According to r²SCAN+rVV10, the reaction O-H* + POCl3 → O-POCl2* + HCl (first ligand exchange) on α-cristobalite SiO2(101) with 4.9 single silanols per nm² (1.63 nm² cell) has a vacuum-referenced highest occupied level of the unreacted slab of -8.31 eV, an energy of the slab's lowest unoccupied state relative to the vacuum level before reaction of -1.59 eV and a surface-normal dipole of the simulation cell at the TS minus that of the surface before reaction (positive outwards) of -0.07 e Å.
At the r²SCAN+rVV10 level, the reaction Ti(NMe2)3* → Ti(NMe2)2* + NMe2* (further dissociation; following Ti(NMe2)4 → Ti(NMe2)3* + NMe2*; the grafted Ti is bonded to three N of the surface) on bare β-Si3N4(0001) (1.50 nm² cell) (remark: the initial surface has a lower form) shows a vacuum-referenced highest occupied level of the unreacted slab of -4.24 eV and an energy of the slab's lowest unoccupied state relative to the vacuum level before reaction of -3.13 eV.
At the r²SCAN+rVV10 level, the etch step (*Ge)GeF3 + HF(g) → *GeH + GeF4(g) (HF breaking the last Ge-Ge back bond) on Ge(111):H (1 H per top Ge) (1.25 nm² cell) (remark: its k-points omit Γ, so the gap may be too wide) shows a vacuum-aligned HOMO level of the starting slab of -5.56 eV, a slab LUMO energy vs. vacuum before the reaction step of -4.08 eV and a highest occupied orbital energy ε_HOMO of the slab relative to E_vac (post-step, any volatile product removed) of -4.69 eV.